r2SCAN + T-matrix and Boltzmann transport gives the Bᵢ defect in GaAs (gallium arsenide) (q = +1, without phonon-carrier scattering) (remark: this method missed its lab check on dopants that give free carriers; the defect's scattering is probably a little low) a critical defect concentration for a 10% drop in κL at 300 K of 6.5e+18 cm⁻³ and a critical defect concentration for a 50% drop in κL at 300 K of 1.1e+20 cm⁻³. PBEsol (partly with r2SCAN force constants) + T-matrix and Boltzmann transport gives the O vacancy in rutile tin dioxide in P4₂/mnm (uncharged defects, mean over crystal directions) (remark: the same calculation in r2SCAN missed its lab check; a lower structure may have been missed; this charge state may not be the stable one) a critical defect concentration for a 10% drop in κL at 300 K of 8.6e+18 cm⁻³ and a critical defect concentration for a 50% drop in κL at 300 K of 1.5e+20 cm⁻³. PBEsol (partly with r2SCAN force constants) + T-matrix and Boltzmann transport predicts that the Br_{C} defect in diamond (carbon) (q = +1, without phonon-carrier scattering) (remark: the same calculation in r2SCAN missed its lab check on dopants that give free carriers; from a small supercell, whose images affect the defect strongly; the force constants are rough) has a critical defect concentration for a 10% drop in κL at 300 K of 1e+18 cm⁻³ and a critical defect concentration for a 50% drop in κL at 300 K of 1.5e+19 cm⁻³. HSE06 (partly with r2SCAN force constants) + T-matrix and Boltzmann transport gives the Fᵢ defect in MgO (magnesium oxide) (q = -1, without phonon-carrier scattering) (remark: the same calculation in r2SCAN missed its lab check on dopants that give free carriers; the defect's scattering is probably a little low; may not be converged in the phonon mesh) a critical defect concentration for a 10% drop in κL at 300 K of 1.3e+19 cm⁻³ and a critical defect concentration for a 50% drop in κL at 300 K of 2.3e+20 cm⁻³. PBEsol (partly with r2SCAN force constants) + T-matrix and Boltzmann transport predicts that the Cu_{Al} defect in zinc-blende aluminum phosphide (q = -2, without phonon-carrier scattering) (remark: the same calculation in r2SCAN missed its lab check on dopants that give free carriers; the defect's scattering is probably a little low) has a critical defect concentration for a 10% drop in κL at 300 K of 6.5e+18 cm⁻³ and a critical defect concentration for a 50% drop in κL at 300 K of 1.3e+20 cm⁻³. HSE06 (partly with r2SCAN force constants) + T-matrix and Boltzmann transport gives the Ga vacancy in GaP (gallium phosphide) (q = -3, without phonon-carrier scattering) (remark: the same calculation in r2SCAN missed its lab check on dopants that give free carriers; the defect's scattering is probably a little low; the change in the bonds probably reaches beyond the atoms calculated; from a small supercell, whose images affect the defect strongly; a lower structure may have been missed; this charge state may not be the stable one) a critical defect concentration for a 10% drop in κL at 300 K of 2e+18 cm⁻³ and a critical defect concentration for a 50% drop in κL at 300 K of 2.6e+19 cm⁻³. r2SCAN + T-matrix and Boltzmann transport gives the Zr_{Ge} defect in zinc-blende GeSi (ordered approximant, charge state 0, Zr in its relaxed off-site position) (remark: this method missed its lab check; the real, disordered material conducts heat much less well) a critical defect concentration for a 10% drop in κL at 300 K of 2.5e+18 cm⁻³ and a critical defect concentration for a 50% drop in κL at 300 K of 3.7e+19 cm⁻³. r2SCAN + T-matrix and Boltzmann transport predicts that the Pt_{Ga} defect in GaN (gallium nitride) (uncharged, 3 unpaired electrons per defect, mean over crystal directions) (remark: this method missed its lab check; leaves out scattering by the defect's spin or reorientation) has a critical defect concentration for a 10% drop in κL at 300 K of 2.1e+18 cm⁻³ and a critical defect concentration for a 50% drop in κL at 300 K of 5.4e+19 cm⁻³. r2SCAN + T-matrix and Boltzmann transport gives the B vacancy in c-boron nitride (q = -3, without phonon-carrier scattering) (remark: this method missed its lab check on dopants that give free carriers; the defect's scattering is probably a little low; a lower structure may have been missed; this charge state may not be the stable one) a critical defect concentration for a 10% drop in κL at 300 K of 8.9e+18 cm⁻³ and a critical defect concentration for a 50% drop in κL at 300 K of 1.3e+20 cm⁻³. r2SCAN + T-matrix and Boltzmann transport gives the C_{O} defect in monoclinic gallium(III) oxide (three-coordinate oxygen site bonded to two tetrahedral gallium atoms, charge-neutral, carbon displaced from the site on relaxation, orientationally averaged) (remark: this method missed its lab check) a critical defect concentration for a 10% drop in κL at 300 K of 8.6e+19 cm⁻³. HSE06 (partly with r2SCAN force constants) + T-matrix and Boltzmann transport predicts that the Rh_{Ge} defect in Ge (germanium) (q = -1, without phonon-carrier scattering) (remark: the same calculation in r2SCAN missed its lab check on dopants that give free carriers; rough, as its electronic state depends on the k-points; rough, as an atom is too loosely held to be harmonic; the force constants are rough) has a critical defect concentration for a 10% drop in κL at 300 K of 6.2e+17 cm⁻³ and a critical defect concentration for a 50% drop in κL at 300 K of 3e+19 cm⁻³. PBEsol (partly with r2SCAN force constants) + T-matrix and Boltzmann transport predicts that the Na_{Si} defect in 4H-silicon carbide in P6₃mc (defects of charge -3 on quasi-cubic Si sites of the 4H lattice, mean over crystal directions, ignoring scattering by free carriers) (remark: the same calculation in r2SCAN missed its lab check on dopants that give free carriers; the defect's scattering is probably a little low; from a small supercell, whose images affect the defect strongly) has a critical defect concentration for a 10% drop in κL at 300 K of 5e+18 cm⁻³ and a critical defect concentration for a 50% drop in κL at 300 K of 9.7e+19 cm⁻³. r2SCAN + T-matrix and Boltzmann transport predicts that the Sn_{In} defect in InAs (indium arsenide) (q = +1, without phonon-carrier scattering) (remark: this method missed its lab check on dopants that give free carriers; the defect's scattering is probably a little low; the host's gap nearly or wholly closes in this functional) has a critical defect concentration for a 10% drop in κL at 300 K of 1.2e+20 cm⁻³. PBEsol (partly with r2SCAN force constants) + T-matrix and Boltzmann transport gives the As_{Si} defect in Si (silicon) (q = +1, without phonon-carrier scattering) (remark: the same calculation in r2SCAN missed its lab check on dopants that give free carriers) a critical defect concentration for a 10% drop in κL at 300 K of 1.2e+19 cm⁻³ and a critical defect concentration for a 50% drop in κL at 300 K of 2.5e+20 cm⁻³. r2SCAN + T-matrix and Boltzmann transport gives As on Hf's site in monoclinic HfO2 in P21/c (charge -1, no free-carrier scattering, averaged over directions) (remark: this method missed its lab check on dopants that give free carriers; the defect's scattering is probably a little low; the host's anharmonic force constants fit less well than usual) a critical defect concentration for a 10% drop in κL at 300 K of 9.4e+19 cm⁻³. r2SCAN + T-matrix and Boltzmann transport predicts that the Wᵢ defect in AlN (aluminum nitride) (uncharged defects, mean over crystal directions) (remark: this method missed its lab check) has a critical defect concentration for a 10% drop in κL at 300 K of 1.6e+18 cm⁻³ and a critical defect concentration for a 50% drop in κL at 300 K of 2.1e+19 cm⁻³.